Calculated properties

According to HSE06 hybrid DFT, MnNbAl in P63/mmc has a spin polarisation near the Fermi level of 16.68 %, a shear modulus (Hill average) of 72.05 GPa, a Young's modulus (Hill average) of 178.4 GPa, an elastic constant C11 of 244.5 GPa, an elastic constant C12 of 68.90 GPa and an elastic constant C13 of 47.73 GPa.
According to HSE06 hybrid DFT, Au3Ag5V2 in Amm2 has a spin polarisation near the Fermi level of -11.92 % and a largest spin moment on one atom of 2.625 μB.
According to AM05, Co5WTi4 in P4/mmm (remark: doubtful) has a spin polarisation near the Fermi level of 2.90 %.
According to BEEF-vdW, TiCoGe in P-62m (+1.2% biaxial strain in the (0001) plane) has a spin polarisation near the Fermi level of 13.36 %, a largest spin moment on one atom of 0.465 μB, an energy relative to the unstrained cell of 1.695 meV/atom and a mean in-plane stress, positive in tension of 1.906 GPa.
According to r2SCAN meta-GGA, VCrIr3Fe3 in P-6m2 (remark: doubtful: two programs disagree under PBEsol) has a spin polarisation near the Fermi level of -48.24 % and a largest spin moment on one atom of 3.012 μB.
According to rVV10, MoTaS3Te in P3m1 has a spin polarisation near the Fermi level of -15.08 %, a shear modulus (Hill average) of 20.29 GPa, a Young's modulus (Hill average) of 52.68 GPa, an elastic constant C12 of 44.50 GPa, an elastic constant C13 of 13.75 GPa and an elastic constant C33 of 58.89 GPa.
At the DFT-LDA level, Fe4Y4B3C in I4mm (remark: doubtful: the result may owe much to the strain of another method's geometry) shows a spin polarisation near the Fermi level of -34.88 % and a largest spin moment on one atom of 1.357 μB.
At the DFT (PBEsol) level, ReNaCl6 in R-3 shows a spin polarisation near the Fermi level of 99.99 %, a shear modulus (Hill average) of 2.90 GPa, a Young's modulus (Hill average) of 7.55 GPa, an elastic constant C11 of 6.93 GPa, an elastic constant C12 of 3.21 GPa and an elastic constant C13 of 5.08 GPa.